Calculated properties

Within r2SCAN0, F8GeSnZr (space group Cm) (remark: doubtful: it includes the strain energy of another functional's geometry) is found to have a mixing enthalpy with respect to C2/m Ge2ZrF8 and C2/m Sn2ZrF8 of -3.302 meV/atom.